amorphous gallium-zinc oxide (1:1 Ga:Zn), Ga atom (bonded to 4 O; 3.86 Å from the defect) at an O vacancy holding one H (charge -1; as H on metal; the missing O was bonded to 1 Ga and 3 Zn; nearest metals Zn at 1.7 Å, Ga at 1.7 Å, Zn at 1.8 Å, Zn at 2.1 Å and Zn at 3.7 Å); LAK on r2SCAN geometries (remark: such values missed their lab check; a learned potential made the glass; it may ionize in a larger cell; metals trap two of the electrons); C_Q (e²qQ/h) of ⁷¹Ga -18.7 MHz
amorphous indium-gallium oxide (3:1 In:Ga), Ga atom (bonded to 6 O; 2.41 Å from the defect) at interstitial H (charge -1; as a hydroxyl; nearest metals Ga at 2.4 Å, In at 2.6 Å, In at 2.7 Å, In at 2.8 Å and In at 2.9 Å); LAK on r2SCAN geometries (remark: such values missed their lab check; a learned potential made the glass; metals trap two of the electrons, and in HSE06 such forms are almost never as stable as charge +1; includes a lasting rearrangement of the glass); C_Q (e²qQ/h) of ⁷¹Ga 20.3 MHz
amorphous indium-gallium oxide (1:2 In:Ga), Ga atom (bonded to 4 O; 3.88 Å from the defect) at an O vacancy holding two H (charge 0; as two H on metals; the missing O was bonded to 1 In and 2 Ga; nearest metals Ga at 2.0 Å, Ga at 2.2 Å, In at 2.3 Å, Ga at 2.8 Å and Ga at 3.5 Å); HSE06 on r2SCAN geometries (remark: such values missed their lab check; a learned potential made the glass); C_Q (e²qQ/h) of ⁷¹Ga 11.5 MHz
amorphous Ga-Zn oxide (Ga:Zn = 5:1), Ga atom (bonded to 5 O; 3.95 Å from the defect) at an O vacancy (charge 0; the missing O was bonded to 2 Ga and 1 Zn; nearest metals Ga at 1.6 Å, Ga at 1.6 Å, Zn at 2.3 Å, Ga at 2.9 Å and Ga at 3.2 Å); LAK on r2SCAN geometries (remark: such values missed their lab check; a learned potential made the glass); C_Q (e²qQ/h) of ⁷¹Ga -11.3 MHz
amorphous indium-gallium oxide (1:5 In:Ga), Ga atom (bonded to 4 O; 2.14 Å from the defect) at an O vacancy with two H 3.9 and 4.1 Å away (charge 0; as two H on metals; the missing O was bonded to 3 Ga; the metals nearest to the vacant site are Ga at 2.1 Å, Ga at 2.1 Å, Ga at 2.8 Å, Ga at 2.9 Å and Ga at 2.9 Å); LAK on r2SCAN geometries (remark: such values missed their lab check; a learned potential made the glass; includes a lasting rearrangement of the glass); C_Q (e²qQ/h) of ⁷¹Ga -19.0 MHz
Ga2O3 in the amorphous phase, Ga atom (bonded to 4 O and 1 H; to 4 O without the defect; 1.90 Å from the defect) at an O vacancy with one H 2.3 Å away (charge -1; as H on metal; the missing O was bonded to 3 Ga; the metals nearest to the vacant site are Ga at 1.0 Å, Ga at 1.7 Å, Ga at 3.0 Å, Ga at 3.5 Å and Ga at 3.6 Å); LAK on r2SCAN geometries (remark: such values missed their lab check; a learned potential made the glass; metals trap two of the electrons; includes a lasting rearrangement of the glass); C_Q (e²qQ/h) of ⁷¹Ga -19.4 MHz
amorphous gallium-zinc oxide (2:1 Ga:Zn), Ga atom (bonded to 4 O at 1.82 to 1.92 Å) (the higher in coupling of 2 such), defect-free, quenched sample 7; LAK on r2SCAN geometries (remark: such values missed their lab check; a learned potential made the glass); C_Q (e²qQ/h) of ⁷¹Ga -10.4 MHz
amorphous In-Ga-Zn oxide (In:Ga:Zn = 1:4:1), Ga atom (bonded to 4 O; 2.75 Å from the defect) at interstitial H (charge -1; as a hydroxyl; nearest metals Ga at 2.2 Å, Ga at 2.7 Å, Ga at 2.7 Å, Ga at 2.8 Å and In at 3.0 Å); r²SCAN (remark: such values missed their lab check; a learned potential made the glass; metals trap two of the electrons, and in HSE06 such forms are almost never as stable as charge +1; includes a lasting rearrangement of the glass); C_Q (e²qQ/h) of ⁷¹Ga -16.9 MHz; quadrupole asymmetry parameter η 0.37
amorphous In-Ga-Zn oxide (In:Ga:Zn = 1:2:1), Ga atom (bonded to 4 O; 3.29 Å from the defect) at interstitial H (charge +1; as a hydroxyl; nearest metals Ga at 2.4 Å, Ga at 2.4 Å, Zn at 2.6 Å, Zn at 2.7 Å and In at 2.8 Å); r²SCAN (remark: such values missed their lab check; a learned potential made the glass); C_Q (e²qQ/h) of ⁷¹Ga -19.7 MHz; quadrupole asymmetry parameter η 0.63
amorphous gallium-zinc oxide (1:2 Ga:Zn), Ga atom (bonded to 4 O at 1.80 to 1.91 Å), defect-free, quenched sample 6; r2SCAN with semicore states (remark: such values missed their lab check; a learned potential made the glass; the sign means little, as η is near 1); C_Q (e²qQ/h) of ⁷¹Ga -17.5 MHz
amorphous InGaZnO_x (In/Ga/Zn molar ratio 1/3/2), Ga atom (bonded to 5 O; 3.06 Å from the defect) at interstitial H (charge -1; as H on metal; nearest metals Ga at 1.6 Å, Zn at 1.8 Å, Ga at 3.1 Å, In at 3.2 Å and Ga at 3.3 Å); HSE06 on r2SCAN geometries (remark: such values missed their lab check; a learned potential made the glass; usually not the lowest form at this charge); C_Q (e²qQ/h) of ⁷¹Ga -30.8 MHz
amorphous In-Ga oxide (In:Ga = 2:1), Ga atom (bonded to 4 O; 2.38 Å from the defect) at an O vacancy holding two H (charge +2; as one H on metal and a hydroxyl; the missing O was bonded to 4 In; nearest metals In at 2.1 Å, In at 2.2 Å, In at 2.5 Å, In at 2.6 Å and Ga at 3.6 Å); HSE06 on r2SCAN geometries (remark: such values missed their lab check; a learned potential made the glass); C_Q (e²qQ/h) of ⁷¹Ga 21.6 MHz
amorphous gallium-zinc oxide (1:5 Ga:Zn), Ga atom (bonded to 4 O; 3.49 Å from the defect) at interstitial H (charge -1; as H on metal; nearest metals Zn at 1.6 Å, Zn at 1.7 Å, Zn at 3.1 Å, Zn at 3.5 Å and Ga at 3.5 Å); LAK on r2SCAN geometries (remark: such values missed their lab check; a learned potential made the glass; usually not the lowest form at this charge; includes a lasting rearrangement of the glass); C_Q (e²qQ/h) of ⁷¹Ga -16.9 MHz
amorphous InGaZnO_x (In/Ga/Zn molar ratio 2/1/3), Ga atom (bonded to 4 O and 1 H; to 4 O without the defect; 1.81 Å from the defect) at interstitial H (charge -1; as H on metal; nearest metals Zn at 1.7 Å, Ga at 1.8 Å, In at 2.6 Å, Ga at 3.0 Å and Zn at 3.0 Å); HSE06 on r2SCAN geometries (remark: such values missed their lab check; a learned potential made the glass; usually not the lowest form at this charge; the sign means little, as η is near 1); C_Q (e²qQ/h) of ⁷¹Ga 10.4 MHz
a-InGaZnO4 (cooling rate 3 K/ps), Ga atom (bonded to 4 O at 1.82 to 1.86 Å) (the 3rd highest in coupling of 3 such), defect-free, quenched sample 6; r2SCAN with semicore states (remark: such values missed their lab check; a learned potential made the glass); C_Q (e²qQ/h) of ⁷¹Ga -9.1 MHz
amorphous In-Ga-Zn oxide (In:Ga:Zn = 2:1:1), Ga atom (bonded to 5 O; 3.08 Å from the defect) at an O vacancy holding one H (charge +1; as H on metal; the missing O was bonded to 3 In; nearest metals In at 1.9 Å, In at 2.1 Å, In at 2.3 Å, In at 3.1 Å and Ga at 3.3 Å); HSE06 on r2SCAN geometries (remark: such values missed their lab check; a learned potential made the glass); C_Q (e²qQ/h) of ⁷¹Ga 15.7 MHz